Computed values

Compound; System; Functional; d_min(B-Al) at the B solute [Å]; d_min(B-Ni) at the B solute [Å]; Bader charge of solute B [e]; Voronoi polyhedral volume of the B solute atom [Å3]
Σ3 [11̄0](111) symmetric tilt grain boundary in NiAl of CsCl type, doped with B on an interstitial site; site of lowest segregation energy, one solute atom per 0.57 nm²; r2SCAN; 2.17; 2.27; -1.66; 9.7